Formula, System, Functional, Remark, Result
W_Cu at the θ-CuAl2(001)/TiN(001) CSL interface with Al termination of the θ-CuAl2, "one solute atom per 0.72 nm², matched at 1:4 surface cells, rotated by 0°, TiN strained by 0.3% and 0.3%", RPBE, "the same calculation in r2SCAN missed its lab check; an idealized interface, with no sites tried inside the TiN; may depend strongly on the coverage", Rice-Wang change in the work of separation per solute atom (negative if embrittling) (solute on the TiN fracture surface) 4.98 eV
clean m-ZrO2(-111), "reaction Zr(acnac)* + Hacnac(g) → Zr(acnac)2* + H* (on O) (acnac = 4-iminopent-2-en-2-olate) at a top Zr atom (originally bonded to 6 O), 1.33 nm² cell", ωB97M-V//r2SCAN+rVV10, not checked against measurements; a state may be metastable, reaction energy of the ligand's uptake -1.62 eV
GaN(10-10)-supported Co_2 cluster (bare support), "lowest form found, unreacted with the surface", rev-vdW-DF2, the same calculation in r2SCAN+rVV10 missed its lab check; the intact adatom is only metastable, binding energy per atom against isolated adatoms (positive if bound) 0.73 eV; energy to detach one atom as an isolated adatom 1.47 eV
the gas-phase protolysis WO(OH)F3 + H2O → WO(OH)2F2 + HF, -, ωB97X-D3(BJ), -, reaction entropy at 298 K and 1 bar -12.1 J/(mol K); zero-point contribution to the reaction enthalpy -1.1 kJ/mol